Li3PuTi2S6 (C2/m) was studied in r2SCAN meta-GGA, where its mean net atomic charge of Li from Bader analysis equals 0.91 e, its mean net atomic charge of Pu from Bader analysis equals 1.76 e, its mean net atomic charge of Ti from Bader analysis equals 1.72 e and its mean net atomic charge of S from Bader analysis equals -1.32 e.